Computed values

Q: What does LDA give for Mn2NiSi (I4/mmm)?
A: The elastic constant C13 is 208.0 GPa, the elastic constant C33 is 329.4 GPa, the elastic constant C44 is 145.6 GPa, the highest spin moment of any atom is 2.436 μ_B, the magnetocrystalline anisotropy energy E_MCA (positive favors an easy axis) is -0.024 meV/atom and the MCA energy density (+ easy axis, − easy plane) is -0.369 MJ/m³.

Task: estimate the PBEsol result for trigonal Mg3Se4Te2Zn3 (P3m1, #156).
Answer: elastic constant C13 32.17 GPa, elastic constant C33 89.30 GPa, elastic constant C44 13.20 GPa, isotropic Poisson ratio (VRH) 0.341, longitudinal acoustic velocity (polycrystalline average) 4.072 km s⁻¹ and polycrystalline transverse sound velocity 1.998 km s⁻¹

Task: estimate the PBEsol+D3(BJ) result for tetragonal BaIn2O4 (I4/mmm, #139).
Answer: elastic constant C13 86.04 GPa, elastic constant C33 265.8 GPa, elastic constant C44 33.17 GPa, isotropic Poisson ratio (VRH) 0.322, longitudinal acoustic velocity (polycrystalline average) 5.098 km s⁻¹ and polycrystalline transverse sound velocity 2.614 km s⁻¹

Task: estimate the LDA result for tetragonal Al2CdTe4 (P-42m, #111).
Answer: elastic constant C13 25.90 GPa, elastic constant C33 48.95 GPa, elastic constant C44 21.80 GPa, isotropic Poisson ratio (VRH) 0.292, longitudinal acoustic velocity (polycrystalline average) 3.414 km s⁻¹ and polycrystalline transverse sound velocity 1.852 km s⁻¹